MnAuO3 (space group P21/m) / DFT (r2SCAN) (remark: not the ground state) / lattice constant a: 4.479 Å / lattice constant b: 5.906 Å / lattice constant c: 4.932 Å